crystal  symmetry  system  method  remark  A_iso(²⁹Si) [MHz]  anisotropic ²⁹Si hyperfine constant b (A∥ = a + 2b) [MHz]
4H-silicon carbide  -  complex formed by interstitial fluorine and substitutional magnesium on the silicon site, 4H polytype, charge 0, spin 1/2, on the quasi-cubic site of Si, about Cs symmetry, nucleus: Si with 4 C at 1.85 to 1.90 Å, 1.85 Å from the atom with the most spin, mean of 2 alike  DD-PBE0 on HSE06 geometries  the isotropic part lacks core polarization  25.0  -0.38
diamond cubic Si  Fd-3m  Bi on Si's site next to a vacancy of Si, charge +1, spin 1, about Cs symmetry, nucleus: Si with 4 Si at 2.36 to 2.37 Å, 3.83 Å from the atom with the most spin, mean of 2 alike  PBEsol on HSE06 geometries  the ground state is unsure; not a gapped ground state in this method; the isotropic part lacks core polarization  -8.14  -1.60
beta-silicon nitride  -  complex formed by substitutional titanium on the silicon site and substitutional magnesium on the silicon site, charge -1, spin 1/2, about C1 symmetry, nucleus: Si with 4 N at 1.72 to 1.74 Å, 1.74 Å from the atom with the most spin, the lower in isotropic coupling's size of 2 such  PBEsol on HSE06 geometries  the isotropic part lacks core polarization  19.0  0.45